Calculated properties

Task: estimate the transition-state theory on rev-vdW-DF2//r²SCAN+rVV10 result for the reaction Mo(MeCp)(CO)2(NO) → O* + C8H7MoNO2* (Mo(MeCp)(CO)2(NO) = dicarbonyl(methylcyclopentadienyl)(nitrosyl)molybdenum) at a full inhibitor layer of bis(dimethylamino)dimethylsilane (bound by SiMe2(NMe2)2 → SiC4H12N* + C2H6N*; 1.3 per nm²) on clean (110) facet of W (1.48 nm² slab cell, gas phase at 10 Pa) (remark: not checked against measurements; a spectator ligand has slipped on or left its metal; an unconfirmed saddle; the inhibitors move aside, over an unknown barrier; with estimated vibrations).
Answer: log10 of the reverse rate constant in s⁻¹ (250 °C) -15.3

Task: estimate the transition-state theory on ωB97M-V//r²SCAN+rVV10 result for the reaction O-H* + Hf(MeCp)2Me2 → O-Hf(MeCp)2Me* + CH4 (Hf(MeCp)2Me2 = dimethylbis(methylcyclopentadienyl)hafnium) at a full inhibitor layer of bis(dimethylamino)dimethylsilane (bound by SiMe2(NMe2)2 + H* → SiC4H12N* + C2H7N; 1.7 per nm²) on amorphous HfO2 with 6.7 OH per nm² (1.19 nm² cell, gas at 10 Pa) (remark: not checked against measurements; one patch of a glass that a learned potential made; with estimated vibrations).
Answer: log10 of the reverse rate constant in s⁻¹ (250 °C) -16.2, Arrhenius activation energy of desorption of the gaseous product (250 °C) 0.27 eV, log10 of the rate constant of desorption of the gaseous product in s⁻¹ (250 °C) 10.4 and log10 of the reaction probability per collision (250 °C) -15.9

Q: What does transition-state theory on HSE06-D3(BJ)//r²SCAN+rVV10 give for the reaction O-H* + AlCl3 → O-AlCl2* + HCl on amorphous SiO2 film surface with an areal OH density of 4.1/nm² (1.45 nm² slab cell, gas phase at 10 Pa) (remark: r2SCAN+rVV10 missed its lab check on sticking probabilities; one patch of a glass that a learned potential made; the slab has a lower form)?
A: The log10 of the reverse rate constant in s⁻¹ (250 °C) is 12.1 and the log10 of the reaction probability per collision (250 °C) is 0.0.

Q: What does transition-state theory on rev-vdW-DF2//r²SCAN+rVV10 give for the reaction MoCl5 → MoCl4* + Cl* at a full inhibitor layer of aniline (bound by aniline → C6H6N* + ½ H2; 1.9 per nm²) on clean (0001) facet of Ru (1.57 nm² slab cell, gas phase at 10 Pa) (remark: not checked against measurements; an unconfirmed saddle; other bonds change too; the inhibitors move aside, over an unknown barrier; with estimated vibrations)?
A: The log10 of the reverse rate constant in s⁻¹ (400 °C) is 6.6.

Task: estimate the transition-state theory on optB88-vdW//r²SCAN+rVV10 result for the reaction [C5HF6O2]* + HfCl4 → Cl* + [C5HF6O2]HfCl3* at a full inhibitor layer of hexafluoroacetylacetone (enol) (bound by Hhfac → C5HO2F6* + ½ H2; 2.7 per nm²) on bare Cu(111) (1.48 nm² cell, gas at 10 Pa) (remark: not checked against measurements; a higher saddle may lie on the way; a product has no bond to the surface, and might desorb; from a constrained structure, not a true saddle; the top may be a constrained point on the way into the layer; with estimated vibrations).
Answer: log10 of the reverse rate constant in s⁻¹ (250 °C) -2.3

Task: estimate the transition-state theory on ωB97M-V//r²SCAN+rVV10 result for the reaction C3H8Cl2NSi* + H* → C3H9Cl2NSi at a full inhibitor layer of trichloro(propyl)silane (bound by Si(nPr)Cl3 + H* → SiC3H7Cl2* + HCl; 2.6 per nm²) on amorphous Si3N4 with 4.3 NH2 and 4.3 NH per nm² (1.16 nm² cell) (remark: r2SCAN+rVV10 missed its lab check on layers' densities and losses; its edge-sharing tetrahedra may be unusually reactive; one patch of a glass that a learned potential made; other bonds change too; the slab has a lower form).
Answer: log10 of the reverse rate constant in s⁻¹ (250 °C) 8.0, Arrhenius activation energy of desorption of the gaseous product (250 °C) 0.94 eV and log10 of the rate constant of desorption of the gaseous product in s⁻¹ (250 °C) 9.1

Task: estimate the transition-state theory on optB88-vdW//r²SCAN+rVV10 result for the reaction InMe3 → InMe2* + Me* (InMe3 = trimethylindium) at a full inhibitor layer of (dimethylamino)trimethylsilane (bound by SiMe3(NMe2) → SiC5H14N* + ½ H2; 2.0 per nm²) on bare Mo(110) (1.54 nm² cell, gas at 10 Pa) (remark: not checked against measurements; from a constrained structure, not a true saddle; other bonds change too; the inhibitors move aside, over an unknown barrier; the top may be a constrained point on the way into the layer; with estimated vibrations).
Answer: log10 of the reverse rate constant in s⁻¹ (250 °C) -7.6

Q: What does transition-state theory on r²SCAN+rVV10 give for the reaction Ru(EtCp)(dmpd) → Ru(dmpd)* + EtCp* (Ru(EtCp)(dmpd) = (2,4-dimethylpentadienyl)(ethylcyclopentadienyl)ruthenium) at a full inhibitor layer of trimethoxy(propyl)silane (bound by Si(nPr)(OMe)3 → SiC5H13O2* + CH3O*; 1.7 per nm²) on bare (100) face of TiN (1.78 nm² slab cell, gas phase at 10 Pa) (remark: not checked against measurements; a product has no bond to the surface, and might desorb; a spectator ligand has slipped on or left its metal; from a constrained structure, not a true saddle; with estimated vibrations)?
A: The log10 of the reverse rate constant in s⁻¹ (250 °C) is 0.3.

Q: What does transition-state theory on r²SCAN+rVV10 give for the reaction [C4H9O3P]H* + Mo(NtBu)2(NMe2)2 → [C4H9O3P]Mo(NtBu)2(NMe2)* + HNMe2 (Mo(NtBu)2(NMe2)2 = bis(tert-butylimido)bis(dimethylamido)molybdenum) at a full inhibitor layer of butylphosphonic acid (bound by BuPO3H2 + OH* → PC4H10O3* + H2O; 5.4 per nm²) on amorphous Al2O3 film surface with an areal OH density of 7.2/nm² (1.11 nm² slab cell, gas phase at 10 Pa) (remark: not checked against measurements; a chelated product may be lower; one patch of a glass that a learned potential made; the reference layer relaxed to a lower form; the slab has a lower form; with estimated vibrations)?
A: The log10 of the reverse rate constant in s⁻¹ (250 °C) is 9.8, the Arrhenius activation energy of desorption of the gaseous product (250 °C) is 0.20 eV, the log10 of the prefactor of desorption of the gaseous product in s⁻¹ (250 °C) is 13.6 and the log10 of the rate constant of desorption of the gaseous product in s⁻¹ (250 °C) is 11.7.

Q: What does transition-state theory on rev-vdW-DF2//r²SCAN+rVV10 give for the reaction N-H* + MoF6 → N-MoF5* + HF on AlN(0001), with NH2 on three in four of the top Al atoms and NH3 on the rest (1.00 nm² cell, gas at 10 Pa) (remark: this method missed its lab check on sticking probabilities; a lower path may exist; a proton moves first, over the path's highest saddle; other bonds change too; the polar slab has an unscreened field)?
A: The log10 of the reverse rate constant in s⁻¹ (250 °C) is 4.6 and the log10 of the reaction probability per collision (250 °C) is -7.5.

Task: estimate the transition-state theory on ωB97M-V//r²SCAN+rVV10 result for the reaction O-H* + Ru(acac)2(CO)2 → O-Ru(acac)(CO)2* + Hacac (Ru(acac)2(CO)2 = bis(acetylacetonato)dicarbonylruthenium) on amorphous WO3 with 4.1 × 10¹⁴ OH/cm² (model of W native oxide) (1.46 nm² slab cell, gas phase at 10 Pa) (remark: r2SCAN+rVV10 missed its lab check on sticking probabilities; a higher saddle may lie on the way; one patch of a glass that a learned potential made; the saddle covers only part of the step).
Answer: log10 of the reverse rate constant in s⁻¹ (250 °C) 7.7

Q: What does transition-state theory on rev-vdW-DF2//r²SCAN+rVV10 give for the reaction O-H* + MoOCl4 → O-MoOCl3* + HCl on amorphous Si2N2O substrate exposing 1.7 NH2, 3.4 OH and 3.4 NH sites per square nanometer (1.18 nm² slab cell, gas phase at 10 Pa) (remark: this method missed its lab check on sticking probabilities; its edge-sharing tetrahedra may be unusually reactive; one patch of a glass that a learned potential made; the adsorbed by-product has given its proton to another atom; the slab has a lower form)?
A: The log10 of the reverse rate constant in s⁻¹ (250 °C) is 9.5.

Task: estimate the transition-state theory on rev-vdW-DF2//r²SCAN+rVV10 result for the reaction O-H* + Ru(EtCp)2 → O-Ru(EtCp)* + EtCpH (Ru(EtCp)2 = bis(ethylcyclopentadienyl)ruthenium) at a full inhibitor layer of (dimethylamino)trimethylsilane (bound by SiMe3(NMe2) + H* → SiC3H9* + C2H7N; 3.9 per nm²), less one molecule per cell, on amorphous Ta2O5 with 4.7 OH per nm² (1.27 nm² cell, gas at 10 Pa) (remark: not checked against measurements; one patch of a glass that a learned potential made; the slab has a lower form; with estimated vibrations).
Answer: log10 of the reverse rate constant in s⁻¹ (250 °C) 7.1 and log10 of the reaction probability per collision (250 °C) -25.6

Task: estimate the transition-state theory on rev-vdW-DF2//r²SCAN+rVV10 result for the reaction MoO2Cl2 → MoO2Cl* + Cl* on clean (111) facet of Ir (1.02 nm² slab cell, gas phase at 10 Pa) (remark: this method missed its lab check on sticking probabilities; a higher saddle may lie on the way).
Answer: log10 of the reverse rate constant in s⁻¹ (250 °C) 11.0